{"compound": "Tl2Cd2O3", "space_group": "C2/m", "system": "(001) surface", "method": "r²SCAN+rVV10", "ionization potential [eV]": 5.04}
{"compound": "SiC: 4H-SiC with 1 B, 2 C and 1 O added, and 1 Si removed, in charge state −1, structure 29fdfd", "method": "PBEsol", "energy from the start [eV]": -2.14}
{"compound": "sodium mercury sulfide (Na2HgS2)", "space_group": "Ibam, No. 72", "method": "r2SCAN", "net moment [μB per atom]": 0.00}
{"compound": "cesium sulfide (Cs8S11)", "space_group": "Pm, No. 6", "method": "r²SCAN+rVV10", "density [g/cm³]": 3.59, "energy above competing phases [meV/atom]": 25, "cohesive energy [eV/atom]": 3.13}